Computed values

LaRu3Si2 in P6/mmm, -1.2% (0001) biaxial strain; DFT-PBEsol; out-of-plane strain normal to (0001): 1.203 %
HfMo4N6Zr in R3, +1.6% (0001) biaxial strain; DFT-PBE; out-of-plane strain normal to (0001): -0.787 %
W4Se7Te in P3m1, -1.5% biaxial strain in the (0001) plane; PBE+D3(BJ); out-of-plane strain normal to (0001): 0.608 %
lanthanum silver oxysulfide in P3m1, +0.8% (0001) biaxial strain; DFT-PBE; out-of-plane strain normal to (0001): -0.260 %
VTaSe4 in P-6m2, +0.8% biaxial strain in the (0001) plane; PBE+D3(BJ); out-of-plane strain normal to (0001): -0.389 %
MoS4V in P-6m2, -0.8% (0001) biaxial strain; PBE+D3(BJ); out-of-plane strain normal to (0001): 0.291 %
alpha-mercuric sulfide, -1% (0001) biaxial strain; PBE+D3(BJ); out-of-plane strain normal to (0001): 0.676 %
Al3InO6 in R3, +1% (0001) biaxial strain; DFT-PBEsol; out-of-plane strain normal to (0001): -0.621 %
CN3Ti4 in R-3m, -4.5% (0001) biaxial strain; DFT-PBE; out-of-plane strain normal to (0001): 2.839 %
Mo4SSe7 in P3m1, +0.8% (0001) biaxial strain; PBE+D3(BJ); out-of-plane strain normal to (0001): -0.315 %
Fe4GeSi3 in R3, +1% (0001) biaxial strain; DFT-PBEsol; out-of-plane strain normal to (0001): -0.603 %
In2GaAlSb4 in R3m, +2% biaxial strain in the (0001) plane; DFT-PBEsol; out-of-plane strain normal to (0001): -1.211 %
C6Ta5Zr in P-3m1, -2% (0001) biaxial strain; DFT-PBE; out-of-plane strain normal to (0001): 1.418 %
SSe3W2 in P3m1, -0.75% (0001) biaxial strain; PBE+D3(BJ); out-of-plane strain normal to (0001): 0.281 %
S3SeTi2 in P3m1, -1.6% (0001) biaxial strain; PBE+D3(BJ); out-of-plane strain normal to (0001): 0.769 %
L11 NiCu in R-3m, +1% biaxial strain in the (0001) plane; DFT-PBEsol; out-of-plane strain normal to (0001): -0.645 %
tungsten monocarbide in R3m, -3.6% (0001) biaxial strain; rev-vdW-DF2; out-of-plane strain normal to (0001): 2.531 %
Zn2SnGeO6 in R3, -4.5% biaxial strain in the (0001) plane; DFT-PBE; out-of-plane strain normal to (0001): 4.059 %
HgZnS2 in P3m1, -1% biaxial strain in the (0001) plane; DFT (LDA); out-of-plane strain normal to (0001): 0.791 %
Cd2HgS2Se in P3m1, +0.8% (0001) biaxial strain; DFT-PBE; out-of-plane strain normal to (0001): -0.661 %
Al2N3Sc in P3m1, +2% (0001) biaxial strain; DFT-PBEsol; out-of-plane strain normal to (0001): -0.999 %
Cl6LaPr in P-6, +2.4% (0001) biaxial strain; DFT-PBEsol; out-of-plane strain normal to (0001): -1.972 %
Sc2AlGaO6 in R3, +3.6% biaxial strain in the (0001) plane; DFT-PBE; out-of-plane strain normal to (0001): -2.621 %
AsIn3P2 in P3m1, -0.75% (0001) biaxial strain; DFT (LDA); out-of-plane strain normal to (0001): 0.471 %